Calculated properties

Q: What does DD-r2SCAN give for the complex formed by a vanadium substitutional on silicon and the carbon vacancy in 4H-SiC (C on h and Si on k, m = 0 μB at charge -1, m = 1 μB at charge -2, q = -1 in a metastable configuration) (remark: may be a broken-symmetry spin state; such values missed their lab check)?
A: The vertical PL energy, conduction band electron captured by the defect at q = -1 is 0.64 eV, the vertical electron photoionization energy of the defect in charge state -2 is 1.51 eV, the Eem for hole capture at q = -2 (vertical, if radiative) is 1.99 eV and the E_opt (vertical), hole photoionization to the valence band from charge -1 is 2.87 eV.

Task: estimate the DD-r2SCAN result for the complex formed by a tantalum substitutional on hafnium and interstitial hydrogen in monoclinic HfO2 (spin-polarized, total moment 0 μB at charge state 0 and 1 μB at charge state -1) (remark: the host also self-traps holes; such values missed their lab check).
Answer: Eem for hole capture at q = -1 (vertical, if radiative) 4.46 eV and E_opt (vertical), hole photoionization to the valence band from charge 0 6.32 eV

Q: What does HSE06 hybrid DFT give for a platinum substitutional on zirconium in baddeleyite (ZrO2) (M_tot = 1 μ_B at q = -3, M_tot = 0 μ_B at q = -4, metastable state at q = -3) (remark: it has rearranged away from the named sites; one charge is never the lowest (negative U); the host also self-traps holes; such energies were too low in their lab check)?
A: The Eem for hole capture at q = -4 (vertical, if radiative) is 2.38 eV and the E_opt (vertical), hole photoionization to the valence band from charge -3 is 5.05 eV.

Q: What does DD-r2SCAN give for the complex formed by a substitutional germanium impurity and a silicon self-interstitial in Si (M_tot = 1 μ_B at q = +1, M_tot = 0 μ_B at q = 0, metastable state at q = +1) (remark: it has rearranged away from the named sites; one charge is never the lowest (negative U); such values missed their lab check)?
A: The vertical PL energy, conduction band electron captured by the defect at q = +1 is 0.49 eV, the vertical electron photoionization energy of the defect in charge state 0 is 1.08 eV, the Eem for hole capture at q = 0 (vertical, if radiative) is 0.07 eV and the E_opt (vertical), hole photoionization to the valence band from charge +1 is 0.66 eV.

Task: estimate the r2SCAN meta-GGA result for the complex formed by a zirconium substitutional on silicon and an oxygen self-interstitial in α-quartz SiO2 (P3_221) (spin-polarized, total moment 2 μB at charge state +2 and 1 μB at charge state +1) (remark: it has rearranged away from the named sites; such energies were too low in their lab check).
Answer: vertical PL energy, conduction band electron captured by the defect at q = +2 4.71 eV and E_opt (vertical), hole photoionization to the valence band from charge +2 1.89 eV

Q: What does r2SCAN meta-GGA give for K on Al's site in wurtzite AlN (P63mc) (net spin 0 μB at charge 0 and 1 μB at charge -1) (remark: the spin is unsure; may be a broken-symmetry spin state; such energies were too low in their lab check)?
A: The vertical PL energy, conduction band electron captured by the defect at q = 0 is 3.19 eV, the vertical electron photoionization energy of the defect in charge state -1 is 4.27 eV, the Eem for hole capture at q = -1 (vertical, if radiative) is 0.63 eV and the E_opt (vertical), hole photoionization to the valence band from charge 0 is 1.72 eV.

Task: estimate the HISS result for an iridium substitutional on titanium in rutile TiO2 (spin-polarized, total moment 2 μB at charge state +1 and 1 μB at charge state 0) (remark: depends on the cell's size; such values missed their lab check).
Answer: vertical PL energy, conduction band electron captured by the defect at q = +1 1.50 eV and vertical electron photoionization energy of the defect in charge state 0 3.10 eV

Task: estimate the r2SCAN meta-GGA result for a fluorine substitutional on oxygen in A-La2O3 (O site with La coordination number 6 and average bond distance 2.73 Å, supercell moment 0 μB for charge +1, 1 μB for charge 0) (remark: the host also self-traps holes; such energies were too low in their lab check).
Answer: Eem for hole capture at q = 0 (vertical, if radiative) 3.36 eV